DFT results

crystal; space group; system; functional; result; observed
monoclinic ordered In0.5Ga0.5AlSe3; #8; under biaxial strain of -1.2% in the (001) plane; PET-MAD-S 1.6+D3(BJ) (machine-learned potential); volume 26.7 Å³/atom; -
TaVS5; P2/m; -; PET-MAD-S 1.6 (machine-learned potential); volume 20.9 Å³/atom; -
NiAs-type chromium(II) telluride; -; antiferromagnetic order between adjacent (10-10) planes; PBEsol; magnetic moment 0.00 μB/atom; CrTe (P63/mmc): saturation moment per atom 1.25 μB (0 K)
rhombohedral V6Pb2SrO18; #160; -; r2SCAN; magnetic moment 0.00 μB/atom; -